First-principles data

We ran r2SCAN on Rb₂CdNp₃O₁₂ in #15 and found that its minimum Np–O interatomic distance is 1.86 Å, its minimum Cd–O interatomic distance is 2.25 Å and its minimum Rb–O interatomic distance is 2.98 Å. We ran r2SCAN on Ta₆RhAu in #200 and found that its Ta–Ta nearest-neighbor distance is 2.56 Å, its minimum Ta–Rh interatomic distance is 2.89 Å and its minimum Ta–Au interatomic distance is 2.90 Å. We ran r2SCAN on Mg₆Zn₇ in #166 and found that its Zn–Zn nearest-neighbor distance is 2.55 Å and its Mg–Mg nearest-neighbor distance is 2.84 Å. When In₁₂Ga₄Ir₂O₁₅ in #34 is calculated with r2SCAN, the minimum Ga–O interatomic distance is 1.80 Å, the minimum In–O interatomic distance is 2.08 Å and the minimum In–Ir interatomic distance is 2.60 Å. We ran r2SCAN on Ni₂AsTe in #187 and found that its Ni–Ni nearest-neighbor distance is 2.43 Å, its minimum Ni–As interatomic distance is 2.51 Å and its minimum Ni–Te interatomic distance is 2.59 Å. We ran r2SCAN+rVV10 on LaBiSe₃ in #11 and found that its minimum Bi–Se interatomic distance is 2.86 Å and its minimum La–Se interatomic distance is 2.98 Å. When Ba₂CaSn₆ in #164 is calculated with r2SCAN, the Sn–Sn nearest-neighbor distance is 3.04 Å, the minimum Ca–Sn interatomic distance is 3.25 Å and the minimum Ba–Sn interatomic distance is 3.67 Å. We ran r2SCAN on Zn₁₂Bi in #139 and found that its Zn–Zn nearest-neighbor distance is 2.58 Å and its minimum Zn–Bi interatomic distance is 3.17 Å.